Formula; Symmetry; System; Theory; Remark; Surface energy σ [J m⁻²]
Au5Zn4Ge; P4/mmm, #123; (101)-oriented surface, film thickness 9.4 Å; GGA-PBEsol; -; 1.14
V4Mo3; R-3m, #166; (0001)-oriented surface, film thickness 12.4 Å; r²SCAN; -; 3.16
ordered RhIn0.2Al0.8; P4/mmm, #123; (101)-oriented surface, film thickness 8.7 Å; HSE; doubtful: it includes the strain energy of another functional's geometry; 2.48
AgInSeTe; R3m, #160; (11-20)-oriented surface, film thickness 4.4 Å; LDA; doubtful: it includes the strain energy of another functional's geometry; 0.26
CaTi2Ga4; I4/mmm, #139; (100)-oriented surface, film thickness 10.2 Å; r²SCAN+SOC; doubtful: it includes the strain energy of another functional's geometry; 1.49
Fe7Co; P-6m2, #187; (11-20)-oriented surface, film thickness 4.9 Å; r²SCAN; doubtful; 3.93
W2RuPt; I4/mmm, #139; (100)-oriented surface, film thickness 5.8 Å; BEEF-vdW; doubtful: it includes the strain energy of another functional's geometry; 3.29
LaYNiCu; Amm2, #38; (010)-oriented surface, film thickness 5.6 Å; LDA; doubtful: it includes the strain energy of another functional's geometry; 1.34
Ba2O; P4/nmm; (100) surface, 5.1 Å film; r²SCAN+SOC; -; 0.25
CsInBr2; C2/c, #15; (001)-oriented surface, film thickness 6.7 Å; PET-OMAD-S (machine-learned potential); -; 0.05
TiCoGa2; Cmcm, #63; (001)-oriented surface, film thickness 9.2 Å; GGA-PBEsol; -; 1.97
Ti2InS; R3m; (11-20) surface, 10.0 Å film; PET-OMAD-S (machine-learned potential); -; 1.38
BeO; P6_3/m, #176; (0001)-oriented surface, film thickness 8.3 Å; LDA; doubtful: it includes the strain energy of another functional's geometry; 1.49
MgTbNi; Cmcm, #63; (001)-oriented surface, film thickness 7.9 Å; SevenNet-0 (machine-learned potential); -; 0.89
Ti3SnC; P4/mbm, #127; (100)-oriented surface, film thickness 5.9 Å; r²SCAN; -; 2.16
ordered Cd0.25Zn0.75S; Cm, #8; (010)-oriented surface, film thickness 7.7 Å; GGA-PBEsol; -; 0.42
Ir3Pt; I4/mmm, #139; (100)-oriented surface, film thickness 7.7 Å; PET-MAD-S 1.6 (machine-learned potential); -; 2.70
SrGaAlSe4; P4/nbm, #125; (101)-oriented surface, film thickness 9.6 Å; GGA-PBEsol; -; 0.61
W2Mo; Cmcm, #63; (001)-oriented surface, film thickness 8.9 Å; r²SCAN; -; 3.37
HoTlS2; R-3m, #166; (11-20)-oriented surface, film thickness 4.0 Å; r²SCAN; not the ground state; 0.54
TaRh2; Cmmm, #65; (010)-oriented surface, film thickness 6.0 Å; GGA-PBEsol; -; 2.99
Ag3SeF2; Immm, #71; (010)-oriented surface, film thickness 5.2 Å; r²SCAN; -; 0.36
Ca2PtAu; P4/mmm, #123; (110)-oriented surface, film thickness 12.4 Å; r²SCAN+SOC; -; 0.79
NaO; Cmce, #64; (110)-oriented surface, film thickness 8.6 Å; r²SCAN; -; 0.64